LAK on r2SCAN geometries gives an O atom (bonded to 1 In, 1 Ga and 1 Zn; 3.06 Å from the defect) at an O vacancy (charge +2; the missing O was bonded to 1 In and 2 Zn; nearest metals Zn at 2.6 Å, Zn at 2.7 Å, In at 3.1 Å, Zn at 3.5 Å and Ga at 3.6 Å) in a-InGaZnO4 obtained at a quenching rate of 270 K ps⁻¹ (remark: such values missed their lab check; a learned potential made the glass; includes a lasting rearrangement of the glass) a quadrupole coupling C_Q of ¹⁷O of 5.65 MHz.
transition-state theory on rev-vdW-DF2//r2SCAN+rVV10 gives HfCl4 adsorbed on a full inhibitor layer of trimethoxy(propyl)silane (bound by Si(nPr)(OMe)3 + H* → SiC5H13O2* + CH4O; 2.3 per nm²) on hydroxylated monoclinic ZrO2(-111) with 4.5 bridging OH nm⁻² (1.33 nm² cell, gas at 10 Pa) (remark: not checked against measurements; with estimated vibrations) a log10 of the equilibrium fractional coverage by the intact molecule, ignoring reactions (250 °C) of -10.3.
PBE0-D3(BJ)/SMD//B3LYP-D4 with 12 explicit outer waters gives aqueous complex formation ([Mn(H2O)6]^2+ + NO3^- = [Mn(NO3)(H2O)5]^+ + H2O) (ligand, in any protonation state: nitrate) (remark: the same calculation in ωB97M-V/SMD missed its lab check; the method's mean absolute error on like measurements is 2.2 log units) a log10 of the binding constant at 25 °C of 0.4.
r²SCAN predicts that a Zn atom (neighbours O at 1.92, 1.98, 1.99 and 2.06 Å; nearest metal Zn at 2.71 Å) in amorphous mixed oxide of indium, gallium and zinc in the atomic proportions 2:1:1 (defect-free, quenched sample 6) (remark: not checked against measurements; a learned potential made the glass) has an initial-state Zn 1s binding-energy shift (relative to its element's mean in the defect-free film) of -0.02 eV.